Calculated properties

[HSE06 ΔSCF on r2SCAN+rVV10 geometries] bare Ge(100), with buckled dimers (p(2×2)), C atom (in C4H10Al; bonded to 2 H, C and Al; one of 2 alike) of reacted AlEt3 (split into C4H10Al (on Ge) and C2H5 (on Ge)), coverage 0.78 per nm² (remark: its lab check passed, but had no case like this; other products may be lower): C 1s binding energy (referenced to the vacuum level of the adsorbate-free surface, calibrated to one measured line) = 288.41 eV
[HSE06 ΔSCF on r2SCAN+rVV10 geometries] α-cristobalite SiO2(101) with 4.9 single silanols per nm², C atom (in a molecule with no bond to the surface; bonded to 3 H and C; one of 2 alike) of intact adsorbed SiHMe(OEt)2, coverage 0.61 per nm² (remark: its lab check passed, but had no case like this): C 1s binding energy (referenced to the vacuum level of the adsorbate-free surface, calibrated to one measured line) = 290.56 eV
[r2SCAN ΔSCF on r2SCAN+rVV10 geometries] pristine NiSi(010) in the Pnma setting with b as the smallest lattice parameter, C atom (bonded to 2 H, C and Zn, and to Ni of the surface) of intact adsorbed ZnEt2, coverage 0.44 × 10¹⁴ cm⁻² (remark: its lab check passed, but had no case like this; the thin slab distorts; the surface is metastable, as it has a lower form; at best metastable, as a reacted form is lower): C 1s core-level binding energy (CLBE, Fermi-level reference, aligned to one measured peak) = 283.49 eV
[PBEsol ΔSCF on r2SCAN+rVV10 geometries] hydroxylated α-Al2O3(0001), with 15.3 bridging OH per nm², C atom (in a molecule with no bond to the surface; bonded to H, 2 C and Co; one of 5 alike) of intact adsorbed CoCp(CO)2, coverage 0.73 per nm² (remark: its lab check passed, but had no case like this): C 1s binding energy (referenced to the vacuum level of the adsorbate-free surface, calibrated to one measured line) = 290.08 eV
[r2SCAN ΔSCF on r2SCAN+rVV10 geometries] hydroxylated wurtzite ZnO(10-10) with 3.0 on-top OH, 3.0 μ-OH and 3.0 H2O per square nanometre, C atom (in C4H12NSi; bonded to 2 H, N and C; one of 2 alike) of the adsorbed product of the step O-H* + SiH2(NEt2)2 → O-SiH2(NEt2)* + HNEt2, coverage 0.75 × 10¹⁴ cm⁻² (remark: its lab check passed, but had no case like this; the product may have lower forms): C 1s binding energy (referenced to the vacuum level of the adsorbate-free surface, calibrated to one measured line) = 290.08 eV
[r2SCAN ΔSCF on r2SCAN+rVV10 geometries] bare β-Si3N4 (0001) surface, C atom (bonded to 2 H, N and C; C-N 1.50 Å, C-C 1.52 Å) of intact adsorbed Zr(NEtMe)4, coverage 0.67 × 10¹⁴ cm⁻² (remark: its lab check passed, but had no case like this; the surface is metastable, as it has a lower form; partly dissociated, with a bond stretched by over 18%): C 1s binding energy (referenced to the vacuum level of the adsorbate-free surface, calibrated to one measured line) = 290.64 eV
[r2SCAN ΔSCF on r2SCAN+rVV10 geometries] clean (111) surface of aluminum, C atom (in C8H13Pt; bonded to 3 C and Pt) of the adsorbed product of the step Pt(MeCp)Me3 → Pt(MeCp)Me2* + Me*, coverage 0.91 × 10¹⁴ cm⁻² (remark: its lab check passed, but had no case like this; the product may have lower forms; a charge-transfer final state, so the main line may lie higher): C 1s core-level binding energy (CLBE, Fermi-level reference, aligned to one measured peak) = 284.99 eV
[RPBE ΔSCF on r2SCAN+rVV10 geometries] clean (0001) surface of cobalt, C atom (bonded to 3 F and C) of intact adsorbed CF3COOH, coverage 1.19 × 10¹⁴ cm⁻² (remark: its lab check passed, but had no case like this): C 1s core-level binding energy (CLBE, Fermi-level reference, aligned to one measured peak) = 291.27 eV
[HSE06 ΔSCF on r2SCAN+rVV10 geometries] bare β-Ga2O3(010), C atom (in C4H10Ga; bonded to 2 H, C and Ga; C-C 1.53 Å, C-Ga 1.96 Å) of reacted GaEt3 (split into C4H10Ga (on O) and C2H5 (on Ga)), coverage 0.73 per nm² (remark: its lab check passed, but had no case like this; the surface is metastable, as it has a lower form; other products may be lower): C 1s binding energy (referenced to the vacuum level of the adsorbate-free surface, calibrated to one measured line) = 289.62 eV
[r2SCAN ΔSCF on r2SCAN+rVV10 geometries] bare Mo(110), C atom (bonded to 3 H and C; C-C 1.51 Å; one of 3 alike) of intact adsorbed Hf(OEt)4, coverage 0.65 per nm² (remark: its lab check passed, but had no case like this; a charge-transfer final state, so the main line may lie higher): C 1s core-level binding energy (CLBE, Fermi-level reference, aligned to one measured peak) = 285.37 eV
[HSE06 ΔSCF on r2SCAN+rVV10 geometries] amorphous HfO2 with a surface OH density of 6.7 nm⁻², C atom (bonded to 2 H, N and C) of intact adsorbed HNEtMe, coverage 0.84 × 10¹⁴ cm⁻² (remark: its lab check passed, but had no case like this; one small patch, and a learned potential made the glass): C 1s binding energy (referenced to the vacuum level of the adsorbate-free surface, calibrated to one measured line) = 290.73 eV
[RPBE ΔSCF on r2SCAN+rVV10 geometries] Ru(0001), with a full layer of H in fcc hollows, C atom (in C16H41HfN4, which has no bond to the surface; bonded to 3 H and C; one of 8 alike) of reacted Hf(NEt2)4 (turned into C16H41HfN4 (with H from the slab, with no bond to the surface)), coverage 0.63 per nm² (remark: its lab check passed, but had no case like this; other products may be lower; the hole is probably overscreened in this small cell): C 1s core-level binding energy (CLBE, Fermi-level reference, aligned to one measured peak) = 285.31 eV
[r2SCAN ΔSCF on r2SCAN+rVV10 geometries] clean (110) surface of tungsten, C atom (in C8H21N2Si; bonded to 3 H and C; one of 3 alike) of reacted SiH2(NEt2)2 (split into C8H21N2Si (on W) and H (on W)), coverage 0.67 × 10¹⁴ cm⁻² (remark: its lab check passed, but had no case like this; other products may be lower; the hole is probably overscreened in this small cell; a charge-transfer final state, so the main line may lie higher): C 1s core-level binding energy (CLBE, Fermi-level reference, aligned to one measured peak) = 285.59 eV
[HSE06 ΔSCF on r2SCAN+rVV10 geometries] bare 4H-SiC(11-20), C atom (in C2H5; bonded to 3 H and C) of reacted ZnEt2 (split into C2H5Zn (on C and Si) and C2H5 (on Si)), coverage 0.93 per nm² (remark: its lab check passed, but had no case like this; other products may be lower): C 1s binding energy (referenced to the vacuum level of the adsorbate-free surface, calibrated to one measured line) = 290.26 eV, C 1s CLS relative to the substrate component = 2.36 eV
[r2SCAN ΔSCF on r2SCAN+rVV10 geometries] bare AlN(10-10), C atom (bonded to 3 H and N; one of 8 alike) of intact adsorbed Hf(NMe2)4, coverage 0.59 per nm² (remark: its lab check passed, but had no case like this; partly dissociated, with a bond stretched by over 18%): C 1s binding energy (referenced to the vacuum level of the adsorbate-free surface, calibrated to one measured line) = 291.04 eV
[PBEsol ΔSCF on r2SCAN+rVV10 geometries] distorted form of the adsorbate-free c-TaN(100) surface, C atom (bonded to O and 2 C, and to Ta of the surface) of intact adsorbed acetone, coverage 0.65 × 10¹⁴ cm⁻² (remark: its lab check passed, but had no case like this; the thin slab distorts; the surface is metastable, as it has a lower form; the slab is probably too thin, so it may be 0.4 eV off): C 1s core-level binding energy (CLBE, Fermi-level reference, aligned to one measured peak) = 285.11 eV